DFT results

Compound; Symmetry; System; Method; Remark; Result
La3CSb; P63/mmc; (10-10) surface, 18.1 Å film; r2SCAN; -; "average nearest-neighbor distance 2.738 angstrom; slab thickness between the outermost nuclei 16.35 angstrom; minimum nearest-neighbour distance 2.504 angstrom"
(110)-oriented HfPt₂ surface; I4/mmm; 12.1 Å thick; r2SCAN; -; "average nearest-neighbor distance 2.728 angstrom; slab thickness between the outermost nuclei 9.564 angstrom; minimum nearest-neighbour distance 2.686 angstrom"
NbSn; Cmcm; (001) surface, 17.7 Å film; r2SCAN; -; "average nearest-neighbor distance 2.777 angstrom; slab thickness between the outermost nuclei 15.69 angstrom; minimum nearest-neighbour distance 2.657 angstrom"
Ta₃NbMn₂; -; (110) thin film, parent-cubic {110} orientation, thickness of about 9 Å, with replacement of the outermost manganese by rhenium; PBEsol; -; "average nearest-neighbor distance 2.645 angstrom; thickness t measured between outermost atomic centres 6.991 angstrom; nearest-neighbor distance between a substituted site and the rest of the film 2.584 angstrom"
(0001)-oriented Mn₃Sn surface; P6₃/mmc; 6.4 Å thick; PBEsol; -; "average nearest-neighbor distance 2.534 angstrom; slab thickness between the outermost nuclei 4.751 angstrom; minimum nearest-neighbour distance 2.484 angstrom"
(112̄0)-oriented layered LiRhO₂ surface; R3̄m; 4.6 Å thick; r2SCAN; -; "average nearest-neighbor distance 1.978 angstrom; slab thickness between the outermost nuclei 2.871 angstrom; minimum nearest-neighbour distance 1.964 angstrom"
(110)-oriented Nb₃Ir₄Zn surface; P4/mmm; 4.0 Å thick; r2SCAN; -; "average nearest-neighbor distance 2.552 angstrom; slab thickness between the outermost nuclei 2.510 angstrom; minimum nearest-neighbour distance 2.464 angstrom"
(100)-oriented Ti₂Mo₂N₃ surface; I4/mmm; 8.4 Å thick; r2SCAN; -; "average nearest-neighbor distance 2.044 angstrom; slab thickness between the outermost nuclei 6.549 angstrom; minimum nearest-neighbour distance 1.982 angstrom"
PtAl3; Pnma; (100) surface, 10.2 Å film; r2SCAN; -; "average nearest-neighbor distance 2.489 angstrom; slab thickness between the outermost nuclei 8.822 angstrom; minimum nearest-neighbour distance 2.447 angstrom"
(010)-oriented Sr₂SiO₄ surface; P2₁/m; 14.2 Å thick; HSE06; -; "average nearest-neighbor distance 1.868 angstrom; slab thickness between the outermost nuclei 13.60 angstrom; minimum nearest-neighbour distance 1.620 angstrom"
Pt2AuAg3; P-3m1; (0001) surface, 14.1 Å film; r2SCAN; -; "average nearest-neighbor distance 2.818 angstrom; slab thickness between the outermost nuclei 11.95 angstrom; minimum nearest-neighbour distance 2.811 angstrom"
(001)-oriented Mg₆Sn₅Bi surface; Immm; 14.5 Å thick; r2SCAN; doubtful: the cells may differ in a second way, such as a distortion that only some of them made, so their differences needn't come from the stated change; "average nearest-neighbor distance 3.052 angstrom; slab thickness between the outermost nuclei 12.38 angstrom; minimum nearest-neighbour distance 2.963 angstrom"